Simulation summary

When In3NAsSb in P3m1 (+0.5% uniaxial strain along [1-100]) is calculated with r²SCAN, the density of states within about 0.2 eV of the Fermi energy is 0.155 states/eV per atom, the orientation-averaged ρλ product is 70.43 10⁻¹⁶ Ω m², the energy difference ΔE with respect to the unstrained lattice is 0.054 meV/atom and the uniaxial stress (tension positive) is 0.194 GPa.

When unstrained Bi2O3 (α (bismite), P21/c) is measured, the refractive index is 2.42 (at 589 nm). When ε-Bi2O3 in Pccn (+1.5% biaxial strain in the (100) plane) is calculated with r²SCAN, the lowest q = 0 optical phonon frequency ν_opt (minus sign if imaginary) is 31.13 1/cm, the relative permittivity εr (electronic contribution, averaged over directions) is 5.096 and the directionally averaged long-wavelength refractive index is 2.257.